- AuCu6In2 (C2/m): GGA-PBEsol density of states within about 0.4 eV of the Fermi level 0.299 states/eV per atom, highest zone-centre vibration of the computed cell 202.0 cm⁻¹
- tetragonal Co4LaB4 (P42/n): LDA density of states within about 0.4 eV of the Fermi level 0.562 states/eV per atom
- rhombohedral BiIn2Te (R-3m), neutral Bi-on-In antisite, 28-atom supercell: r²SCAN (remark: doubtful) density of states within about 0.4 eV of the Fermi level 0.375 states/eV per atom
- CaF2-type platinum dialuminide, Cu at the Al position, 1 out of 16: HSE06 density of states within about 0.4 eV of the Fermi level 0.342 states/eV per atom
- Sn4GeSi7 (Cm), neutral Si vacancy (site 2 of 7), 36-atom cell: HSE06 density of states within about 0.4 eV of the Fermi level 0.127 states/eV per atom
- tetragonal Pd6YCa (P4/mmm), Sr at the Ca position, 1 out of 4: HSE06 density of states within about 0.4 eV of the Fermi level 0.336 states/eV per atom
- YCo3Ga2 (P6/mmm): GGA-PBEsol density of states within about 0.4 eV of the Fermi level 1.005 states/eV per atom, spin polarisation near the Fermi level -28.15 %, largest spin moment on one atom 0.697 μB
- FePtTe4 (P2/m): GGA-PBEsol density of states within about 0.4 eV of the Fermi level 0.690 states/eV per atom, spin polarisation near the Fermi level -36.81 %, largest spin moment on one atom 0.803 μB